Within r2SCAN+rVV10//rev-vdW-DF2, Ir(C2H4)2Cp adsorbed on Al/Ir-terminated IrAl(110) (remark: the same calculation in rev-vdW-DF2 missed its lab check on binding energies) is found to have a harmonic-oscillator adsorption free energy at 10 Pa, 200 °C of 0.52 eV, a harmonic-oscillator adsorption free energy at 10 Pa, 300 °C of 0.79 eV and a harmonic-oscillator adsorption free energy at 10 Pa, 400 °C of 1.06 eV.

Within rev-vdW-DF2, SiCl3OH adsorbed on Si-terminated hexagonal MoSi2(10-11) (remark: this method missed its lab check on binding energies) is found to have a harmonic-oscillator adsorption free energy at 10 Pa, 200 °C of 0.71 eV, a harmonic-oscillator adsorption free energy at 10 Pa, 300 °C of 0.96 eV and a harmonic-oscillator adsorption free energy at 10 Pa, 400 °C of 1.21 eV.

Within r2SCAN+rVV10//rev-vdW-DF2, WOI2 adsorbed on W(110) (remark: the same calculation in rev-vdW-DF2 missed its lab check on binding energies; some starts fell apart, so it may be short-lived) is found to have a harmonic-oscillator adsorption free energy at 10 Pa, 200 °C of -4.93 eV, a harmonic-oscillator adsorption free energy at 10 Pa, 300 °C of -4.62 eV and a harmonic-oscillator adsorption free energy at 10 Pa, 400 °C of -4.32 eV.

Cl(ads) on Ru(0001) was studied in optB88-vdW//rev-vdW-DF2 (remark: the same calculation in rev-vdW-DF2 missed its lab check on binding energies), where its harmonic-oscillator adsorption free energy at 10 Pa, 200 °C equals -2.92 eV, its harmonic-oscillator adsorption free energy at 10 Pa, 300 °C equals -2.71 eV and its harmonic-oscillator adsorption free energy at 10 Pa, 400 °C equals -2.50 eV.

AlHBr2 adsorbed on Al-terminated Al3Ta(110) was studied in RPBE//rev-vdW-DF2 (remark: the same calculation in rev-vdW-DF2 missed its lab check on binding energies), where its harmonic-oscillator adsorption free energy at 10 Pa, 200 °C equals -0.26 eV, its harmonic-oscillator adsorption free energy at 10 Pa, 300 °C equals 0.01 eV and its harmonic-oscillator adsorption free energy at 10 Pa, 400 °C equals 0.27 eV.

Al(CH₃CH(CH₂)CH₃)I2 adsorbed on the aluminum-terminated (110) surface of γ-phase TiAl was studied in rev-vdW-DF2 (remark: this method missed its lab check on binding energies; some starts fell apart, so it may be short-lived), where its harmonic-oscillator adsorption free energy at 10 Pa, 200 °C equals -0.55 eV, its harmonic-oscillator adsorption free energy at 10 Pa, 300 °C equals -0.26 eV and its harmonic-oscillator adsorption free energy at 10 Pa, 400 °C equals 0.03 eV.

Within RPBE//rev-vdW-DF2, BHBr₂* on Mo(321) (remark: the same calculation in rev-vdW-DF2 missed its lab check on binding energies) is found to have a harmonic-oscillator adsorption free energy at 10 Pa, 200 °C of -0.57 eV, a harmonic-oscillator adsorption free energy at 10 Pa, 300 °C of -0.31 eV and a harmonic-oscillator adsorption free energy at 10 Pa, 400 °C of -0.06 eV.

the iodine adatom on the TiSi (210) facet terminated by Si (axis convention b < c < a) was studied in r2SCAN+rVV10//rev-vdW-DF2 (remark: the same calculation in rev-vdW-DF2 missed its lab check on binding energies), where its harmonic-oscillator adsorption free energy at 10 Pa, 200 °C equals -1.72 eV, its harmonic-oscillator adsorption free energy at 10 Pa, 300 °C equals -1.51 eV and its harmonic-oscillator adsorption free energy at 10 Pa, 400 °C equals -1.31 eV.

Within r2SCAN+rVV10//rev-vdW-DF2, SiH₂Cl₂(ads) on PtSi(011) (b < a < c setting) with outermost Si layer (remark: the same calculation in rev-vdW-DF2 missed its lab check on binding energies) is found to have a harmonic-oscillator adsorption free energy at 10 Pa, 200 °C of 0.75 eV, a harmonic-oscillator adsorption free energy at 10 Pa, 300 °C of 0.98 eV and a harmonic-oscillator adsorption free energy at 10 Pa, 400 °C of 1.20 eV.

SiI2 adsorbed on Si-terminated MnP-type RhSi(011) (axes b < a < c) was studied in r2SCAN+rVV10//rev-vdW-DF2 (remark: the same calculation in rev-vdW-DF2 missed its lab check on binding energies; some starts fell apart, so it may be short-lived), where its harmonic-oscillator adsorption free energy at 10 Pa, 200 °C equals -2.02 eV, its harmonic-oscillator adsorption free energy at 10 Pa, 300 °C equals -1.75 eV and its harmonic-oscillator adsorption free energy at 10 Pa, 400 °C equals -1.49 eV.

Within r2SCAN+rVV10//rev-vdW-DF2, EtCpH adsorbed on Ni/Si-terminated NiSi(010) (axes b < a < c) (EtCpH: 1-ethylcyclopentadiene) (remark: the same calculation in rev-vdW-DF2 missed its lab check on binding energies) is found to have a harmonic-oscillator adsorption free energy at 10 Pa, 200 °C of -1.34 eV, a harmonic-oscillator adsorption free energy at 10 Pa, 300 °C of -1.03 eV and a harmonic-oscillator adsorption free energy at 10 Pa, 400 °C of -0.73 eV.

C₂H₂ adsorbed on the Co/Si termination of CoSi(100) was studied in RPBE//rev-vdW-DF2 (remark: the same calculation in rev-vdW-DF2 missed its lab check on binding energies), where its harmonic-oscillator adsorption free energy at 10 Pa, 200 °C equals -0.05 eV, its harmonic-oscillator adsorption free energy at 10 Pa, 300 °C equals 0.21 eV and its harmonic-oscillator adsorption free energy at 10 Pa, 400 °C equals 0.48 eV.

Within rev-vdW-DF2, Al(Me-amd)Cl2 adsorbed on Al/Ni-terminated NiAl(110) (Me-amd: N,N'-dimethylacetamidinate) (remark: this method missed its lab check on binding energies) is found to have a harmonic-oscillator adsorption free energy at 10 Pa, 200 °C of 0.01 eV, a harmonic-oscillator adsorption free energy at 10 Pa, 300 °C of 0.32 eV and a harmonic-oscillator adsorption free energy at 10 Pa, 400 °C of 0.63 eV.

Rh(Me-amd)(CO)2 adsorbed on Al/Rh-terminated RhAl(110) (Me-amd: N,N'-dimethylacetamidinate) was studied in rev-vdW-DF2 (remark: this method missed its lab check on binding energies), where its harmonic-oscillator adsorption free energy at 10 Pa, 200 °C equals -1.43 eV, its harmonic-oscillator adsorption free energy at 10 Pa, 300 °C equals -1.10 eV and its harmonic-oscillator adsorption free energy at 10 Pa, 400 °C equals -0.78 eV.

Within rev-vdW-DF2, CH3I adsorbed on Si-terminated C49-TiSi2(021) (axes a < c < b) (remark: this method missed its lab check on binding energies) is found to have a harmonic-oscillator adsorption free energy at 10 Pa, 200 °C of 0.58 eV, a harmonic-oscillator adsorption free energy at 10 Pa, 300 °C of 0.80 eV and a harmonic-oscillator adsorption free energy at 10 Pa, 400 °C of 1.02 eV.

Within r2SCAN+rVV10//rev-vdW-DF2, Cl(ads) on Ir(111) (remark: the same calculation in rev-vdW-DF2 missed its lab check on binding energies) is found to have a harmonic-oscillator adsorption free energy at 10 Pa, 200 °C of -2.39 eV, a harmonic-oscillator adsorption free energy at 10 Pa, 300 °C of -2.19 eV and a harmonic-oscillator adsorption free energy at 10 Pa, 400 °C of -1.98 eV.